Simulation summary

When BaBiIMg [#164] is calculated with optB88-vdW, the magnetic moment per atom is 0.00 Bohr magnetons per atom.
When Cu2Ni4PbV [#119] is calculated with DFT-r2SCAN, the formation energy with respect to competing phases is 58 meV atom⁻¹ and the total DOS at the Fermi energy is 0.60 per eV per atom.
When O4PdTe [#65] is calculated with DFT-r2SCAN, the magnetic moment per atom is 0.00 Bohr magnetons per atom.
When cesium stannate (Cs2SnO3) [#63] is calculated with DFT-HSE06, the theoretical lowest direct bandgap is 4.19 eV.